First-principles data

compound; symmetry; case; method; near-Fermi-level density of states (DOS, window half-width ≈ 0.4 eV) [states/eV per atom]
Pt3PdSr2Sb4; P-4m2; neutral Sb-on-Sr antisite defect, 30-atom cell; r²SCAN; 0.414